Computed values

gas-phase dissociation Ti(vinyl)(NMe2)3 → Ti(vinyl)(NMe2)2 + NMe2
functional: PBE0-D3(BJ)//ωB97X-D3(BJ)
remark: not checked against measurements
dissociation energy at 0 K: 3.30 eV

amorphous indium gallium oxide with an atomic In:Ga ratio of 2:1, O atom (bonded to 4 In at 2.16 to 2.30 Å), defect-free, quenched sample 3
functional: LAK on r²SCAN geometries
remark: such values missed their lab check; a learned potential made the glass
¹⁷O quadrupole coupling C_Q (eQV_zz/h): -1.86 MHz

interstitially incorporated O close to where the SiO2 film meets the 4H-SiC(1-100) substrate, 4.7 Å into the amorphous SiO2 from interface 2, bonded to 1 O + 1 Si at charge 0, bonded to 2 Si at charge -2
functional: HSE06 hybrid DFT
remark: one site in one model; this method missed its lab check
0/-1 trap level above the valence band edge of 4H-SiC: 1.39 eV
depth of the 0/-1 charge transition level below the conduction band edge of 4H-SiC: 1.75 eV
thermodynamic charge-state transition energy (0/-1) measured from the valence band top of amorphous SiO2: 3.76 eV
depth of the (0/-1) defect level below the conduction band edge of amorphous SiO2: 3.71 eV
-1/-2 trap level above the valence band edge of 4H-SiC: 1.42 eV
depth of the -1/-2 charge transition level below the conduction band edge of 4H-SiC: 1.72 eV

amorphous In-Ga-Zn oxide (In:Ga:Zn = 3:2:1), Ga atom (neighbours O at 1.83, 1.85 and 1.91 Å; H at 1.59 Å; nearest metal Zn at 3.08 Å; 1.59 Å from the defect) at interstitial H (charge -1; as H on metal; nearest metals Ga at 1.6 Å, In at 2.3 Å, Zn at 2.7 Å, In at 2.8 Å and In at 3.3 Å)
functional: LAK on r²SCAN geometries
remark: such values missed their lab check; a learned potential made the glass; usually not the lowest form at this charge
NQCC C_Q for Ga-71: 19.5 MHz
quadrupole asymmetry parameter η: 0.23